Calculated properties

PBEsol predicts that AlLaH₆ [Fm-3m, #225] (remark: without LO-TO splitting) has a highest-frequency Γ mode without LO–TO splitting of 1865 cm-1.

PBEsol+DMFT predicts that Mg2NiGa3 [Pmm2] has a largest persistent d-electron local moment in the paramagnet of 0.052 Bohr magnetons, a largest instantaneous d-shell moment m_inst of 0.922 Bohr magnetons and a ratio of the quasiparticle effective mass to the band mass of 1.107.